Calculated properties

| Formula | Space group | Functional | Incompressibility [GPa] |
|---|---|---|---|
| rhombohedral In$_{8}$NAs$_{7}$ | R3, No. 146 | PET-OMat-S (machine-learned potential) | 50 |
| cubic Ba$_{2}$LaRhO$_{6}$ | Fm$\bar{3}$m, No. 225 | MACE-MPA-0 (machine-learned potential) | 114 |
| orthorhombic ordered GaP$_{0.2}$Sb$_{0.8}$ | Imm2, No. 44 | PET-MAD-S 1.6 (machine-learned potential) | 53 |
| monoclinic Fe$_{3}$CoPtNi$_{5}$ | Pm, No. 6 | MACE-MPA-0 (machine-learned potential) | 201 |
| Hf2AgS4 | Fd-3m | PET-MAD-S 1.6 (machine-learned potential) | 88 |
| RbPdF6 | R-3m | DFT (PBEsol) | 16 |
| tetragonal Sr$_{2}$AgGa | P4/mmm, No. 123 | PET-OMat-S (machine-learned potential) | 29 |
| tetragonal ordered In$_{0.8}$Ga$_{0.2}$As | I$\bar{4}$m2, No. 119 | DFT (PBEsol) | 58 |